Computed values

Formula, Space group, Case, Method, Remark, Log10 of the vacancies per host atom needed to trap half of the Cl (100 °C), Log10 of the vacancies per host atom needed to trap half of the Cl (400 °C), Log10 of the vacancies per host atom needed to trap half of the Cl (800 °C)
trigonal tantalum hemicarbide, "P-3m1, #164", Cl trapped at a vacancy of C, RPBE on rescaled r²SCAN geometries, "not checked against measurements; the lowest interstitial has a host atom off its site, which may take a high barrier to reach; in the undisturbed crystal it would dissolve less, bind to vacancies more strongly and perhaps move faster", -43.8, -24.0, -14.7